Simulation summary

* gaseous SnH3(OH), name: trihydrido(hydroxo)tin: ωB97X-D3(BJ) largest angle subtended at Sn by H and O 108 degrees
* gaseous SnH3(OiPr)⁻, doublet, anion of: trihydrido(isopropoxo)tin: ωB97X-D3(BJ) largest angle subtended at Sn by H and O 164 degrees